| crystal | symmetry | system | functional | remark | result | experiment |
|---|---|---|---|---|---|---|
| La3NOS2 | C2/m | [100]–[010] shear strain: +2.25% | r²SCAN | without LO-TO splitting | highest-frequency Γ mode without LO–TO splitting 533 cm^-1 | - |
| Al2NP | Pmn21 | (001) plane strained biaxially by +1.5% | r2SCAN0 | - | calculated smallest direct gap 1.985 eV | - |
| BiGa3S2Te4 | R3m | - | r2SCAN+D3(BJ) | doubtful: two programs disagree under rVV10 | cell parameter along the c axis 58.15 Å | - |
| Cu2ZnSiS4 | Pc | (001) plane strained biaxially by -0.75% | GGA-PBEsol | - | total (electronic + ionic) dielectric constant 10 | - |
| LiSmS2 | R-3m | +2.25% shear strain between [0001] and [11-20] | r²SCAN | - | magnetic moment per atom 1.3 μB per atom | - |
| Ba2MnTeO6 | Fm-3m | - | BEEF-vdW | not the ground state | magnetic moment per atom 0.5 μB per atom | - |
| SrPbFeNbO6 | F-43m | - | SCAN | not the ground state | average volume per atom 13 Å³/atom | - |
| Ga2B4As3Sb3 | P3m1 | (0001) plane strained biaxially by +2%, remaining dimensions unchanged | r²SCAN | - | lowest optical phonon frequency at Γ (imaginary shown as negative) 50.52 cm^-1 | - |
| CdCoCu4O6 | Pmm2 | - | GGA-PBEsol | not the ground state | formation energy -0.6 eV atom⁻¹ | - |
| KLi2BP2 | I4/mmm | - | GGA-PBEsol | - | total (electronic + ionic) dielectric constant 11 | - |
| Cs2NaAlH6 | Fm-3m | - | GGA-PBEsol | - | lowest optical phonon frequency at Γ (imaginary shown as negative) 80.97 cm^-1; ε∞ (isotropic average) 3.895; directionally averaged long-wavelength refractive index 1.974; linear birefringence (e-ray index minus o-ray index) 0.000 | - |
| Al4PAs2Sb | I-42m | uniaxial [100] strain of +3% | HSE | - | calculated smallest direct gap 1.717 eV; ΔE vs. the undeformed cell 5.289 meV atom⁻¹; axial stress under uniaxial loading (tensile positive) 2.500 GPa | - |
| Cd4HgTe5 | R3m | [11-20]–[0001] shear strain: +1.5% | r²SCAN | without LO-TO splitting | highest-frequency Γ mode without LO–TO splitting 157 cm^-1 | - |
| Cd2Zn2SSe3 | P3m1 | - | r2SCAN+D3(BJ) | - | calculated smallest direct gap 1.420 eV | - |
| SbSeBr | Cmc21 | - | HSE06+D3(BJ) | - | calculated band gap 1.4 eV | SbSeBr (Pnma): band gap 1.92 eV (single crystal, photoconductivity spectrum) |
| CsCdAs | C2/m | - | GGA-PBEsol | - | calculated smallest direct gap 0.656 eV | - |